Simulation summary

At the GW (G0W0@PBEsol) level, tetragonal HfZr$_2$TiO$_8$ (I$\bar{4}$) shows a theoretical band gap of 5.34 eV.
According to LDA, BiFeTe3 (Pm-3m) has a density of states within about 0.2 eV of the Fermi level of 1.082 states/eV per atom, a spin polarisation near the Fermi level of -19.41 % and a largest spin moment on one atom of 1.598 μB.
According to PBEsol, rhombohedral ordered GaP$_{0.5}$As$_{0.5}$ (R3m) has a volume of 21.4 Å³ per atom.
According to LDA, AlBNP (P3m1) (+1% biaxial strain in the (0001) plane) (remark: without LO-TO splitting) has a highest zone-center phonon of 861 cm⁻¹.
According to PBEsol, cubic PbSiO$_3$ (lead(II) metasilicate) (Pm$\bar{3}$m) (+6.75% shear strain between [001] and [110]) has an energy relative to the unstrained cell of 29.71 meV/atom and a shear stress of 13.84 GPa.
According to PBE, tetragonal Pb$_2$ZrTiO$_6$ (lead zirconate titanate 50/50) (P4mm) has a volume of 14.3 Å³ per atom.
According to r²SCAN+D4, orthorhombic Na$_2$SiO$_3$ (disodium metasilicate) (Cmc2$_1$) (+2% biaxial strain in the (010) plane) (remark: doubtful) has a hole mass (harmonic mean over directions) of 3.323 m_e.
At the r2SCAN level, orthorhombic TiW (Cmmm) (-1.5% uniaxial strain along [010]) shows a volume of 16.0 Å³ per atom.